At the r2SCAN+rVV10 level, MoF6 adsorbed on a full inhibitor layer of (dimethylamino)trimethylsilane (bound by SiMe3(NMe2) → SiC5H14N* + ½ H2; 2.0 per nm²) on Mo(110) (clean surface) (1.54 nm² surface unit cell) (remark: not checked against measurements) shows an energy change on adsorption of the intact molecule (negative if bound) of -2.80 eV. According to transition-state theory on r2SCAN+rVV10, the reaction O-H* + MoO2Cl2 → O-MoO2Cl* + HCl at a full inhibitor layer of aniline (bound by aniline + NH2* → C6H6N* + NH3; 3.8 per nm²) on aminated m-HfO₂(001) with 3.8 bridging NH₂/nm² and 3.8 bridging OH/nm² (surface cell area 1.06 nm², p = 10 Pa) (remark: not checked against measurements; from a constrained structure, not a true saddle; the slab has a lower form; with estimated vibrations) has a log10 of the frequency factor for reaction of the adsorbed molecule in s⁻¹ at 400 °C of 11.8 and a log10 of the rate constant from the adsorbed state in s⁻¹ at 400 °C of -0.4. At the r2SCAN+rVV10 level, the reaction N-H* + Mo(PhEt)2 → N-Mo(PhEt)(PhEt·H)* (Mo(PhEt)2 = bis(ethylbenzene)molybdenum) on amorphous Si₃N₄ functionalized with fluorine at 4.3 atoms/nm² and NH at 4.3 groups/nm² (1.16 nm² surface unit cell) (remark: this method missed its lab check on barriers; a lower path may exist; a structure isn't fully relaxed; its edge-sharing tetrahedra may be unusually reactive; one patch of a glass that a learned potential made; the slab has a lower form) shows a transition-state energy relative to the separated reactants of 1.15 eV. According to transition-state theory on rev-vdW-DF2//r2SCAN+rVV10, the reaction Hf(OtBu)4 → Hf(OtBu)3* + OtBu* (Hf(OtBu)4 = tetrakis(tert-butoxo)hafnium) on bare TiN(100) (1.78 nm² cell, gas at 10 Pa) (remark: this method missed its lab check on sticking probabilities; crowded by its periodic images; the product can fall back, so it assumes a further step that takes 1 s) has a common logarithm of the net per-site reaction rate in s⁻¹ at 150 °C, competition from other reactions ignored of -8.6, a common logarithm of the net per-site reaction rate in s⁻¹ at 250 °C, competition from other reactions ignored of -6.6, a common logarithm of the net per-site reaction rate in s⁻¹ at 350 °C, competition from other reactions ignored of -5.2 and a common logarithm of the net per-site reaction rate in s⁻¹ at 450 °C, competition from other reactions ignored of -5.5. According to transition-state theory on rev-vdW-DF2//r2SCAN+rVV10, the reaction O-H* + Ru(EtCp)(NC4H4) → O-Ru(EtCp)* + pyrrole (Ru(EtCp)(NC4H4) = (ethylcyclopentadienyl)(pyrrolyl)ruthenium) at a full inhibitor layer of (dimethylamino)trimethylsilane (bound by SiMe3(NMe2) + H* → SiC3H9* + C2H7N; 2.8 per nm²) on a-SiO₂ (4.1 OH/nm²) (surface cell area 1.45 nm², p = 10 Pa) (remark: not checked against measurements; one patch of a glass that a learned potential made; the slab has a lower form; with estimated vibrations) has a common logarithm of the net per-site reaction rate in s⁻¹ at 150 °C, competition from other reactions ignored of -11.0, a common logarithm of the net per-site reaction rate in s⁻¹ at 250 °C, competition from other reactions ignored of -8.2 and a common logarithm of the net per-site reaction rate in s⁻¹ at 350 °C, competition from other reactions ignored of -6.3. At the transition-state theory on optB88-vdW//r2SCAN+rVV10 level, bis(acetylacetonato)dioxomolybdenum adsorbed on a full inhibitor layer of acetylacetone (enol) (bound by Hacac + OH* → C5H7O2* + H2O; 3.6 per nm²), less one molecule per cell, on amorphous Al2O3 with 7.2 OH per nm² (1.11 nm² cell, gas at 10 Pa) (remark: not checked against measurements; crowded by its periodic images; one patch of a glass that a learned potential made; the slab has a lower form; with estimated vibrations) shows a log10 θeq of the intact molecule at 250 °C, neglecting reactions of -2.2. According to transition-state theory on r2SCAN+rVV10, the reaction C5H7N2* + H2 → IMe + H* at a full inhibitor layer of 1,3-dimethylimidazol-2-ylidene (bound by IMe → C5H7N2* + ½ H2; 3.4 per nm²) on W(110) (clean surface) (surface cell area 1.48 nm², p = 10 Pa) (remark: this method missed its lab check on layers' densities and losses) has an activation energy from the local Arrhenius slope for gaseous product desorption at 250 °C of 1.89 eV, a log10(A_des / s⁻¹) for the gaseous product at 250 °C of 18.9 and a log10 of the rate coefficient for desorption of the gaseous product in s⁻¹ at 250 °C of 0.7. At the transition-state theory on rev-vdW-DF2//r2SCAN+rVV10 level, bis(cyclopentadienyl)dimethylhafnium adsorbed on a full inhibitor layer of pyridine (bound by pyridine → C5H4N* + ½ H2; 4.7 per nm²) on Cu(111) (clean surface) (surface cell area 1.48 nm², p = 10 Pa) (remark: not checked against measurements; with estimated vibrations) shows a log10 θeq of the intact molecule at 250 °C, neglecting reactions of -9.6.